DFT results

rev-vdW-DF2//r²SCAN+rVV10 run on pristine Cu(100), reaction MoCl5 → MoCl4* + Cl*, A = 1.01 nm² per cell (remark: r2SCAN+rVV10 missed its lab check on barriers; the saddle may be that of another motion) finished: ΔE‡ (from the adsorbed state) = 0.22 eV, apparent barrier (transition state vs. separated reactants) = -2.96 eV
r²SCAN+rVV10 run on amorphous HfO2 with 6.7 OH per nm², reaction O-H* + GaMe3 → O-GaMe2* + CH4 (GaMe3 = trimethylgallium) at a full inhibitor layer of butanethiol (bound by BuSH + OH* → C4H9S* + H2O; 3.3 per nm²), less one molecule per cell,, 1.19 nm² cell (remark: one patch of a glass that a learned potential made) finished: QTAIM charge of the reacting H atom at the transition state = 0.44 e, QTAIM charge of the reacting Ga atom at the transition state = 1.47 e, QTAIM charge of the reacting C atom at the transition state = -0.49 e
r²SCAN+rVV10 run on amorphous Si3N4 surface with 4.3 NH2 nm⁻² and 4.3 NH nm⁻², reaction [C2H3O2]* + MoCp2H2 → H* + [C2H3O2]MoH(C5H5)2 (MoCp2H2 = bis(cyclopentadienyl)dihydridomolybdenum) at a full inhibitor layer of acetic acid (bound by AcOH + NH2* → C2H3O2* + NH3; 4.3 per nm²), less one molecule per cell,, A = 1.16 nm² per cell (remark: not checked against measurements; its edge-sharing tetrahedra may be unusually reactive; one patch of a glass that a learned potential made; the slab has a lower form) finished: reaction energy to the adsorbed products, relative to the separated reactants = 0.42 eV, ΔE_rxn (separated reactants → separated products) = 1.44 eV
transition-state theory on optB88-vdW//r²SCAN+rVV10 (no better than guessing on published processes) run on bare Cu(111) versus α-cristobalite SiO2(101) with 4.9 single silanols per nm², initial uptake of methoxo(methyl)bis(methylcyclopentadienyl)hafnium with no inhibitor, precursor at 10 Pa (remark: r2SCAN+rVV10 missed its lab check on sticking probabilities; first steps on ideal surfaces, not a film's selectivity; the limits are for a further step that takes 1 s or no time; this approach missed its lab check on selectivity; uptake on Cu(111) may be too high) finished: lower limit of log10 of the uptake rate on Cu(111) over that on hydroxylated cristobalite (150 °C) = -10.3, lower limit of log10 of the uptake rate on Cu(111) over that on hydroxylated cristobalite (250 °C) = -9.5, lower limit of log10 of the uptake rate on Cu(111) over that on hydroxylated cristobalite (350 °C) = -8.0, upper limit of log10 of the uptake rate on Cu(111) over that on hydroxylated cristobalite (150 °C) = -2.1, upper limit of log10 of the uptake rate on Cu(111) over that on hydroxylated cristobalite (250 °C) = -2.9, upper limit of log10 of the uptake rate on Cu(111) over that on hydroxylated cristobalite (350 °C) = -2.5
r²SCAN+rVV10 run on wurtzite CoO(0001) with 5.7 bridging OH per nm² (a model of cobalt's native oxide), reaction MoCl5 → MoCl4* + Cl* at a full inhibitor layer of butylphosphonic acid (bound by BuPO3H2 → PC4H10O3* + H*; 2.8 per nm²), less one molecule per cell,, 1.40 nm² cell (remark: not checked against measurements; a surface atom is drawn up, over an unknown barrier; in the adsorbed product the ligand only bridges to the surface) finished: reaction energy to the adsorbed products, relative to the separated reactants = -2.73 eV
HSE06-D3(BJ)//r²SCAN+rVV10 run on amorphous SiO2 with 4.1 × 10¹⁴ F atoms/cm², reaction MoOCl4 → MoOCl4* (with its Mo=O added across a bond of the surface's Si, which opens), A = 1.45 nm² per cell (remark: not checked against measurements; one patch of a glass that a learned potential made; the slab has a lower form) finished: reaction energy to the adsorbed products, relative to the separated reactants = 0.06 eV
optB88-vdW//r²SCAN+rVV10 run on pristine TiN(100), reaction NiCp2 → Ni(C5H5)* + C5H5* (NiCp2 = bis(cyclopentadienyl)nickel) at a full inhibitor layer of aniline (bound by aniline → C6H6N* + ½ H2; 4.5 per nm²), A = 1.78 nm² per cell (remark: not checked against measurements; from a constrained structure, not a true saddle) finished: apparent barrier (transition state vs. separated reactants) = 7.23 eV, transition-state energy difference between the inhibited and uninhibited surfaces (inhibited − uninhibited, each at its best site) = 8.95 eV
rev-vdW-DF2//r²SCAN+rVV10 run on pristine Ru(10-10), reaction Hf(NMe2)4 → Hf(NMe2)3* + NMe2* (Hf(NMe2)4 = tetrakis(dimethylamido)hafnium) at a full inhibitor layer of aniline (bound by aniline → C6H6N* + ½ H2; 3.3 per nm²), A = 0.92 nm² per cell (remark: not checked against measurements; crowded by its periodic images; its electronic state is in doubt; r2SCAN+rVV10's magnetism here may be an artefact; the inhibitors move aside, over an unknown barrier) finished: ΔE‡ (from the adsorbed state) = 2.95 eV
r²SCAN+rVV10 run on pristine W(110), reaction MoO2Br2 → MoO2Br2* (between the inhibitors) at a full inhibitor layer of butanethiol (bound by BuSH → C4H9S* + ½ H2; 6.1 per nm²), less one molecule per cell,, A = 1.48 nm² per cell (remark: not checked against measurements; the inhibitors move aside, over an unknown barrier; the reference layer relaxed to a lower form; the top may be a constrained point on the way into the layer) finished: apparent barrier (transition state vs. separated reactants) = -0.55 eV
rev-vdW-DF2//r²SCAN+rVV10 run on bare Co(0001), reaction Ru(EtCp)(dmpd) → C14H19Ru* + H* (by C-H scission; Ru(EtCp)(dmpd) = (2,4-dimethylpentadienyl)(ethylcyclopentadienyl)ruthenium), 0.84 nm² cell (remark: r2SCAN+rVV10 missed its lab check on barriers; crowded by its periodic images; the saddle may be that of another motion) finished: apparent barrier (transition state vs. separated reactants) = -0.41 eV
optB88-vdW//r²SCAN+rVV10 run on bare Mo(110), reaction MoO2Cl2 → MoO2Cl2* (between the inhibitors) at a full inhibitor layer of hexanethiol (bound by HexSH → C6H13S* + ½ H2; 5.9 per nm²), 1.54 nm² cell (remark: not checked against measurements; other bonds change too; the inhibitors move aside, over an unknown barrier) finished: reaction energy to the adsorbed products, relative to the separated reactants = -2.29 eV
rev-vdW-DF2//r²SCAN+rVV10 run on amorphous Al2O3 surface with an OH density of 7.2 nm⁻², MoCl5 adsorbed on a full inhibitor layer of FC6H4NH2 (bound by FC6H4NH2 + OH* → C6H5NF* + H2O; 3.6 per nm²), less one molecule per cell,, A = 1.11 nm² per cell (remark: not checked against measurements; includes a rearrangement of the surface; one patch of a glass that a learned potential made; the slab has a lower form) finished: E_ads of the molecule (negative = bound) = -0.83 eV
HSE06-D3(BJ)//r²SCAN+rVV10 run on hydroxylated monoclinic ZrO2(-111), with 4.5 bridging OH per nm², carrying the product of O-H* + MoO2(acac)2 → O-MoO2(acac)* + Hacac, reaction MoO2(acac)* + H2 → (MoO2(acac)·H2)* (with its H-H bond parted), 1.33 nm² cell (remark: not checked against measurements; its electronic state is in doubt) finished: reaction energy to the adsorbed products, relative to the separated reactants = -0.52 eV